Crystal & Symmetry & Functional & Optical constant k of the film at 365 nm & Optical constant n of the film at a wavelength of 365 nm \\
\hline
Ba$_6$IrO$_2$ & C2/c & r²SCAN, with independent particles & 1.24 & 1.49 \\
Pr$_5$As$_4$S & I4/m & r²SCAN, with independent particles & 1.56 & 2.91 \\
Fe$_3$CoB$_4$ & Pm & r²SCAN, with independent particles & 2.15 & 2.44 \\
PbCu2CdTe2S2 & C2 & r²SCAN+rVV10, with independent particles & 1.12 & 2.95 \\
CuMgVO$_4$ & Cmcm & r²SCAN+U with the gap of HSE06, with independent particles & 0.62 & 2.62 \\
Sc$_3$SiTe$_2$ & R$\bar{3}$m & r²SCAN, with independent particles & 1.65 & 2.78 \\
TbMn$_2$Ge$_2$ & I4/mmm & r²SCAN, with independent particles & 2.54 & 2.94 \\
MnGaAl$_2$ & I4/mmm & r²SCAN, with independent particles & 3.68 & 2.81 \\